First-principles data

H_i in low-density a-InGaZnO₄ (ρ = 4.75 g/cm³), +1 charge, hydroxyl H on an O linked to In at 2.18, 2.20 Å, next O at 2.62 Å from H by r²SCAN (remark: a learned potential made the glass; this method's wavenumbers just missed their lab check) => harmonic O-H stretch wavenumber 3700 cm-1, O-H bond length 0.970 Å, Bader charge of H 0.58 e